## low-density non-crystalline InGaZnO$_{4}$ (mass density 5.53 g/cm³), Ga atom (with a share of the trapped electrons; neighbours O at 1.89, 1.90 and 1.93 Å; nearest metal Zn at 2.42 Å; 3.73 Å from the defect) at interstitial H (charge -1; as a hydroxyl; nearest metals Zn at 2.4 Å, Zn at 2.6 Å, In at 2.8 Å, Zn at 3.2 Å and In at 3.3 Å)
r²SCAN results
remark: a learned potential made the glass; metals trap two of the electrons, and in HSE06 such forms are almost never as stable as charge +1
sphere-projected s population difference for the same atom (defective minus defect-free): 0.12

## amorphous indium gallium zinc oxide with an atomic ratio of In:Ga:Zn = 5:1:3, Zn atom (with a share of the trapped electrons; neighbours O at 1.95, 1.98 and 2.11 Å; nearest metal Ga at 2.38 Å; 1.71 Å from the defect) at an O vacancy (charge 0; the missing O was bonded to 2 In, 1 Ga and 1 Zn; nearest metals Ga at 1.7 Å, Zn at 1.7 Å, In at 2.5 Å, In at 3.0 Å and Ga at 3.5 Å)
r²SCAN results
remark: a learned potential made the glass
sphere-projected s population difference for the same atom (defective minus defect-free): 0.07

## amorphous Ga$_{2}$O$_{3}$ (a-Ga$_{2}$O$_{3}$), Ga atom (with a share of the trapped electrons; neighbours O at 1.87 and 1.91 Å; H at 1.66 Å; nearest metal Ga at 2.41 Å; 1.66 Å from the defect) at an O vacancy holding one H (charge -1; as H on metal; the missing O was bonded to 4 Ga; nearest metals Ga at 1.9 Å, Ga at 2.1 Å, Ga at 2.2 Å, Ga at 2.3 Å and Ga at 3.2 Å)
r²SCAN results
remark: a learned potential made the glass; metals trap two of the electrons, and in HSE06 such forms are almost never as stable as charge +1
sphere-projected s population difference for the same atom (defective minus defect-free): 0.13

## amorphous indium gallium zinc oxide with an atomic ratio of In:Ga:Zn = 1:3:2, Ga atom (with a share of the trapped electrons; neighbours O at 1.86, 1.89 and 1.90 Å; nearest metal Ga at 2.51 Å; 1.6 Å from the defect) at an O vacancy (charge 0; the missing O was bonded to 1 In and 2 Ga; nearest metals Ga at 1.5 Å, Ga at 1.6 Å, In at 2.7 Å, Zn at 3.3 Å and In at 3.5 Å)
r²SCAN results
remark: a learned potential made the glass
sphere-projected s population difference for the same atom (defective minus defect-free): 0.08

## amorphous indium gallium zinc oxide with an atomic ratio of In:Ga:Zn = 1:1:4, Zn atom (with a share of the trapped electrons; neighbours O at 2.04, 2.11, 2.29 and 2.44 Å; nearest metal Ga at 2.44 Å; 5.19 Å from the defect) at an O vacancy holding one H (charge -1; as H on metal; the missing O was bonded to 2 Ga and 1 Zn; nearest metals Ga at 1.8 Å, Zn at 1.9 Å, Ga at 2.7 Å, Ga at 3.1 Å and Ga at 3.4 Å)
r²SCAN results
remark: a learned potential made the glass; it may ionize in a larger cell; metals trap two of the electrons, and in HSE06 such forms are almost never as stable as charge +1
sphere-projected s population difference for the same atom (defective minus defect-free): 0.12